Calculated properties

- amorphous Ga-Zn-O with Ga:Zn = 1:2, O atom (bonded to 1 Ga and 3 Zn; 3.28 Å from the defect) at an O vacancy (charge +2; the missing O was bonded to 1 Ga and 3 Zn; nearest metals Ga at 2.1 Å, Zn at 2.4 Å, Zn at 2.4 Å, Zn at 2.6 Å and Zn at 3.3 Å): HSE06 on r²SCAN geometries (remark: such values missed their lab check; a learned potential made the glass; includes a lasting rearrangement of the glass) ¹⁷O C_Q -2.42 MHz
- tungsten (space group Im-3m), ordered substitutional alloy with Be occupying 1/16 of the W sites, W15Be (Pm-3m), neutral cell: r2SCAN mean a-axis lattice parameter in terms of the host cell 3.146 Å
- reaction Hf(cyclo[CCHCHCHCH])CpCl* → HfCpCl* + cyclo[CCHCHCHCH]* on Hf/N-terminated HfN(100): harmonic transition-state theory on optB88-vdW//rev-vdW-DF2 (remark: the same calculation in rev-vdW-DF2 missed its lab check on barriers) log10 k_fwd (s⁻¹) at 200 °C -0.6, log10 k_fwd (s⁻¹) at 300 °C 1.6, log10 k_fwd (s⁻¹) at 400 °C 3.2, log10 of the reverse reaction rate per site in s⁻¹ at unit coverages and 300 °C 7.8
- amorphous 3:1:1 indium-gallium-zinc oxide, In atom (bonded to 4 O; to 5 O without the defect; 3.67 Å from the defect) at interstitial H (charge +1; as a hydroxyl; nearest metals Ga at 2.4 Å, Zn at 2.4 Å, Zn at 2.7 Å, In at 3.0 Å and In at 3.2 Å): HSE06 on r²SCAN geometries (remark: such values missed their lab check, which had only other elements; a learned potential made the glass) C_Q (e²qQ/h) of ¹¹⁵In 402 MHz
- Ni(iPr-dad)2 adsorbed on Ni/Si-terminated NiSi(111) precovered with 2.6 H per nm², 1.54 nm² cell, iPr-dad: 1,4-diisopropyl-1,4-diazabutadiene: rev-vdW-DF2 net Bader charge of the adsorbate 0.27 e, adsorption-induced work function shift Δφ -1.30 eV, highest harmonic vibrational frequency of the adsorbate 3096 cm⁻¹
- amorphous In-Ga-Zn oxide (In:Ga:Zn = 4:1:1), In atom (bonded to 6 O; to 5 O without the defect; 2.66 Å from the defect) at an O vacancy (charge +2; the missing O was bonded to 2 In and 1 Ga; nearest metals In at 2.0 Å, Ga at 2.1 Å, In at 2.7 Å, Zn at 3.1 Å and Ga at 3.1 Å): r2SCAN (remark: such values missed their lab check, which had only other elements; a learned potential made the glass) C_Q (e²qQ/h) of ¹¹⁵In -266 MHz, quadrupolar asymmetry parameter η_Q 0.44
- Ir growth on Ir(111) by thermal ALD with successive exposures to Ir(hexafluoroacetylacetonate)(CO)2, O2 and NH3, doses: 10 Pa for 2 s then 100 Pa for 10 s then 100 Pa for 10 s, with 5 s purges, hfac: hexafluoroacetylacetonate: a mean-field microkinetic model on rev-vdW-DF2 (worse than guessing on published processes) (remark: this model missed its lab check; the model has no sink for the precursor's carbon, so any that stays limits growth; the precursor may go on decomposing, so the real window may end far lower; the film may be impure) lower bound of the atomic layer deposition temperature window, scanned over 50–400 °C 250 °C
- gas-phase dissociative electron attachment e⁻ + SbH2(OtBu) → SbH(OtBu) + H⁻: PBE0-D3(BJ)//ωB97X-D3(BJ) (remark: not checked against measurements) thermodynamic energy threshold E_thr at 0 K 2.02 eV
- amorphous Ga-Zn-O with Ga:Zn = 1:5, O atom (bonded to 1 Ga and 2 Zn at 1.87 to 2.00 Å), no defects, quench #5: HSE06 on r²SCAN geometries (remark: such values missed their lab check; a learned potential made the glass) ¹⁷O C_Q 5.18 MHz
- 4H-silicon carbide, S-Si pair (S_C–Si_C), 4H polytype, charge 0, C1 symmetry, atom: the defect's Si, with 4 Si as neighbours: r2SCAN highest local vibrational mode (LVM) frequency with only this atom allowed to move 541 cm⁻¹, single-atom vibrational frequency along the axis of intermediate stiffness with all other atoms frozen 523 cm⁻¹, lowest principal Einstein frequency of the atom with the rest of the lattice held fixed 500 cm⁻¹
- orthorhombic Al6Re (space group Cmcm), exactly stoichiometric: PBEsol + transition-state theory with r²SCAN vibrations (remark: the same calculation in r2SCAN missed its lab check on diffusion in compounds; a lower path may exist) E_a of the formula-unit net-transport diffusivity (not tracer) at 300 °C, ∥ b 3.95 eV, base-10 logarithm of the formula-unit diffusion coefficient for net, non-tracer transport along [010], in cm²/s, at 100 °C -51.1, base-10 logarithm of the formula-unit diffusion coefficient for net, non-tracer transport along [010], in cm²/s, at 300 °C -32.5, base-10 logarithm of the formula-unit diffusion coefficient for net, non-tracer transport along [010], in cm²/s, at 400 °C -27.3
- corundum (alumina), C-Mg pair (C_Al–Mg_Al), charge +2, spin 1, about C1 symmetry, nucleus: O with 4 Al at 1.88 to 2.05 Å, 4.47 Å from the atom with the most spin: HSE06 ¹⁷O A-tensor eigenvalue of smallest magnitude 1.52 MHz, principal component of A(¹⁷O) with the second-largest magnitude 1.73 MHz, principal component of A(¹⁷O) with the largest absolute value -46.1 MHz, core contribution to the ¹⁷O Fermi contact term 13.3 MHz
- Si–Sb bond breaking in the Sb-doped Si model cluster SiH2(OH)–SbH2 by NH2O⁻ in water, 3 added explicit waters, c(etchant) = 1 mol/L, along the associative path: DLPNO-CCSD(T)/CBS//B3LYP-D4 plus ωB97M-V/SMD solvation (remark: this method missed its lab check; the change with temperature is unreliable) log10(k_Eyring/s⁻¹) per bond at 80 °C with 1 mol/L etchant 6.6
- bare, unpassivated (10-10) GaN, I atom (bonded to Si, and to Ga of the surface; one of 2 alike) of intact adsorbed SiH2I2, coverage 1.01 × 10¹⁴ cm⁻²: r²SCAN ΔSCF on r²SCAN+rVV10 geometries (remark: not checked against measurements; at best metastable, as a reacted form is lower) I 3d5/2 binding energy shift relative to I bonded to Si in gas-phase SiH2I2 -0.21 eV, initial-state component of the I 3d5/2 binding energy shift with respect to I bound to Si in gaseous SiH2I2 1.34 eV, electronic relaxation part of the iodine 3d5/2 XPS shift, referenced to I attached to Si in SiH2I2 vapour -1.55 eV
- TiB2 (space group P6/mmm), Cl migration by the interstitial mechanism: RPBE on rescaled r²SCAN geometries (remark: not checked against measurements; one hop wasn't confirmed by a DFT saddle, so a barrier may be higher) classical (001) in-plane migration barrier (no ZPE) 1.11 eV, ZPE-corrected (001) in-plane migration barrier (ZPE from r2SCAN) 1.07 eV
- ferroelectric Pca2_1 Hf0.5Zr0.5O2(001) film sandwiched between Mo(110) electrodes under short-circuit conditions, 8 cation planes thick, ordered alloy, bcc Mo strained to fit the film, abrupt single-domain model, polarization counted from cubic fluorite, with Ti in place of all the outermost cations at its top interface, polarized toward the top interface: r²SCAN+rVV10 (remark: not checked against measurements) shift in the top-electrode electron injection barrier, referenced to the stoichiometric interface 0.69 eV
- gaseous ZnCl2(NCMe), name: (acetonitrile)dichlorozinc: CCSD(T)//ωB97X-D3(BJ) (remark: not checked against measurements) vertical ionization energy 10.50 eV, adiabatic ionisation potential (AIP) 9.68 eV, adiabatic electron affinity (anion is a weakly bound complex of fragments) 0.88 eV, vertical detachment energy of the anion (weakly bound fragments) 2.82 eV
- zinc-blende GaAs (space group F-43m), Ir on Ga's site, charge 0, spin 1, about Cs symmetry, nucleus: Ga with 4 As at 2.45 Å, 4.05 Å from the atom with the most spin, mean of 2 alike: PBEsol on HSE06 geometries (remark: the ground state is unsure) ∫(ρ↑ − ρ↓) dV over the atom's Voronoi cell 0.030 electrons
- amorphous In-Ga-Zn oxide (In:Ga:Zn = 2:1:3), O atom (bonded to 2 In and 2 Zn at 1.97 to 2.22 Å), defect-free, quenched sample 4: r2SCAN (remark: such values missed their lab check; a learned potential made the glass) ¹⁷O C_Q -2.15 MHz, quadrupolar asymmetry parameter η_Q 0.66
- diamond(111), with one H on each top C atom, after adsorbing 13.7 H per nm², 0.88 nm² cell: r²SCAN+rVV10 (remark: a rebuilt layer, which a real surface needn't reach; from a provisional projection) H-C ICOHP (avg.), added H attached to 1 C -8.27 eV, ⟨ICOBI⟩(H–C), added H, CN_C = 1 0.91
- gas-phase ligand exchange Ni(CH2CHCH2)Cp + In(CH3)3 → Ni(CH3)Cp + In(CH2CHCH2)(CH3)2: ωB97M-V//ωB97X-D3(BJ) (remark: not checked against measurements) H(products) − H(reactants) at 298 K 102.9 kJ/mol, ΔG of reaction at 100 °C and 1 bar 87.1 kJ/mol, ΔG of reaction at 200 °C and 1 bar 83.4 kJ/mol, ΔG of reaction at 300 °C and 1 bar 79.7 kJ/mol, ΔG of reaction at 400 °C and 1 bar 76.1 kJ/mol
- interstitial O near the interface of amorphous La2O3 on amorphous SiO2, 2.7 Å into the amorphous La2O3 from interface 1, bonded to 2 La + 1 O at charge 0, bonded to 3 La + 1 Si at charge -2: HSE06 (remark: one site in one model) net spin moment, q = 0 0.00 μB, length of the shortest bond formed by the O atom, with O, in the 0 charge state 1.464 Å, intrinsic atomic orbital (IAO) partial charge of O in charge state 0 -0.43 e
- H elimination from adsorbed Ta(CH3)3Cl2 to adsorbed Ta(CH2)(CH3)2Cl2 on Si-terminated TaSi2(10-12) already carrying 13.8 H/nm², slab cell with a surface area of 1.53 nm²: rev-vdW-DF2 (remark: the surface itself rearranges) breaking C-H bond distance at the TS 1.46 Å, imaginary frequency of the transition state (magnitude, rigid slab) 981 cm⁻¹, Bader charge on the adsorbate in the transition state (net) -0.61 e, ΔE_ZPE‡ for the forward reaction -0.14 eV
- gaseous CoCp(PF3)⁺, quartet, cation of: (cyclopentadienyl)(trifluorophosphine)cobalt: ωB97X-D3(BJ) (remark: a ground state's spin is unsure) Hirshfeld charge of the cobalt atom 0.38 e, net Hirshfeld charge on the C₅H₅ ligand 0.28 e, PF3 Hirshfeld charge 0.35 e, Hirshfeld spin density on Co 2.52, Hirshfeld spin density on the cyclopentadienyl ligand 0.42, Hirshfeld spin population on the trifluorophosphane ligand 0.06
- Si–H bond of SiH2(GeH3)–H, a SiGe cluster model, cleaved by acid hydrolysis with H3O⁺ in water, adduct-free direct pathway, 1 M etchant, 3 added explicit waters: LC-ωPBE-D3(BJ)/SMD//B3LYP-D4 (remark: this method missed its lab check; the change with temperature is unreliable; probably too high, as the hydronium must stay beside the bond) log10(k_Eyring/s⁻¹) per bond at 80 °C with 1 mol/L etchant -8.3, log10(k_Eyring/s⁻¹) per bond at 160 °C with 1 mol/L etchant -6.0
- Co(CO)4* → Co(CO)3* + CO* step on a mixed Al/Co-terminated CoAl(110) slab carrying 3.3 co-adsorbed C2H5 per nm², slab cell with a surface area of 0.91 nm²: harmonic transition-state theory on r²SCAN+rVV10//rev-vdW-DF2 (remark: the same calculation in rev-vdW-DF2 missed its lab check on clean surfaces' barriers; it may split as it lands; the barrier may be too high, as the path starts above the reactants' lowest state; the slab's lower magnetic state isn't used; may be too fast, as any rise to the separated fragments isn't counted) log10 k_fwd (s⁻¹) at 200 °C 2.8, log10 k_fwd (s⁻¹) at 300 °C 4.5, log10 k_fwd (s⁻¹) at 400 °C 5.7
- insertion SiHCl3(g) + SiHCl(g) → SiHCl2SiHCl2(g): transition-state theory with Eckart tunneling on r²SCAN-D4//ωB97X-D3(BJ) (remark: the same calculation in ωB97M-V missed its lab check on rates; may be far slower at low pressure) base-10 logarithm of the limiting high-pressure rate constant k_∞ in cm³ molecule⁻¹ s⁻¹ at 100 °C -13.0, base-10 logarithm of the limiting high-pressure rate constant k_∞ in cm³ molecule⁻¹ s⁻¹ at 200 °C -13.3, base-10 logarithm of the limiting high-pressure rate constant k_∞ in cm³ molecule⁻¹ s⁻¹ at 300 °C -13.5, base-10 logarithm of the limiting high-pressure rate constant k_∞ in cm³ molecule⁻¹ s⁻¹ at 400 °C -13.6
- orthorhombic iridium monosilicide (space group Pnma), substitutional Re on the Ir site (Re_Ir): PBEsol on r²SCAN geometries (remark: not checked against measurements) solution energy of Re relative to bulk Re and bulk Ir 1.35 eV
- c-boron arsenide, substitutional Sn on the B site (Sn_B), defect charge of +1: PBEsol (partly with r²SCAN force constants) + T-matrix (remark: not checked against measurements; from a small supercell, whose images affect the defect strongly) lowest frequency of resonant phonon scattering, identified from phase shifts, sharp or broad 2.8 THz
- amorphous 3:1:2 indium-gallium-zinc oxide, In atom (bonded to 5 O; 3.23 Å from the defect) at an O vacancy holding two H (charge 0; as two H on metals; the missing O was bonded to 1 In and 2 Zn; nearest metals Zn at 2.0 Å, In at 2.0 Å, Zn at 2.3 Å, In at 3.2 Å and Ga at 3.5 Å): r2SCAN (remark: such values missed their lab check, which had only other elements; a learned potential made the glass) C_Q (e²qQ/h) of ¹¹⁵In -170 MHz, quadrupolar asymmetry parameter η_Q 0.70
- the aqueous conversion of [Ba(C2H4O7P2)(H2O)4]²⁻ (distorted capped trigonal prismatic, singlet, ligand bound by 3 phosphoryl O, protonated at alcohol O) to [Ba(C2H5O7P2)(OH)(H2O)5]²⁻ (dodecahedral, singlet, ligand bound by 2 phosphoryl O, protonated at alcohol O and phosphoryl O), balanced by liquid water; ligand, in any protonation state: 1-hydroxyethane-1,1-diphosphonate: ωB97M-V/SMD//B3LYP-D4 with no outer waters (remark: not checked against measurements) standard Gibbs energy change (ΔG°, 25 °C) 26.0 kJ/mol
- Al3O3N in non-crystalline form, reaction Al-N + NH3 → Al-NH2 + H-N of one molecule with one Al-N bond, search over bonds of this kind, lowest result: PBE0-D3(BJ) on r²SCAN+rVV10 geometries (remark: the same calculation in r2SCAN+rVV10 missed its lab check on reaction energies; a learned potential made the glass; the search is unsure in glasses with a metal; the attacked bond doesn't fully break) energy change on reaction, starting from the free gas and the gas-free glass (negative when favoured) -1.08 eV